According to r2SCAN, the Si→C substitution at the coincident-site-lattice interface of C54 TiSi2(001) and 2H (wurtzite) AlN(000-1) with N termination (replacing Si at a distance of 1.6 Å from the interface plane, one solute per 0.79 nm², 4:9 surface-cell ratio, relative rotation 0.1°, AlN under 2.5% and 1.9% strain, lattice constants a < b < c) (remark: not checked against measurements; an idealized interface, with no sites tried inside the AlN; it has split into two defects; the solute relaxes over 1 Å off that site) has a segregation energy from its most stable form, off the lattice sites beside an empty Si site, in bulk TiSi2 (negative if bound) of -2.23 eV.